Task: estimate the GGA-PBEsol result for CuNb8 (space group I4/mmm, #139).
Answer: calculated band gap 0.00 eV

Q: What does HSE give for inverse perovskite AlTi3N (+3.6% uniaxial strain along [001])?
A: The calculated band gap is 0.00 eV.

Q: What does HSE give for Sn3Bi2Se6 (space group P-31m)?
A: The calculated band gap is 0.00 eV.

Q: What does optB88-vdW give for Ni12PtFe3 (space group P4/mmm, #123)?
A: The calculated band gap is 0.00 eV.

Q: What does TASK give for Sr2PI (space group R-3m, #166)?
A: The calculated band gap is 2.79 eV.

Task: estimate the PBEsol+DMFT result for GaInNi2Fe4 (space group P-4m2, #115).
Answer: calculated band gap 0.00 eV

Task: estimate the GW (G₀W₀@PBE) result for BiCuO2 (space group P21/m, #11) (-2.25% biaxial strain in the (001) plane).
Answer: calculated band gap 1.11 eV

Q: What does LDA give for AuKS2O8 (space group P-1, #2)?
A: The calculated band gap is 1.81 eV.

Q: What does B3LYP give for Pb3ZrTi2O9 (space group Pm)?
A: The calculated band gap is 3.67 eV.

Q: What does HSE give for CdBe4S3Te2 (space group Imm2) (+2.25% shear strain between [001] and [100])?
A: The calculated band gap is 1.59 eV.

Task: estimate the rMGGAC result for Sn2Mg3S2Te3 (space group R3m, #160) (remark: doubtful: the gap is so narrow that the bands may be crossed or inverted).
Answer: calculated band gap 0.14 eV

Q: What does rev-vdW-DF2 give for OsCrNb4B4 (space group P4/m, #83)?
A: The calculated band gap is 0.00 eV.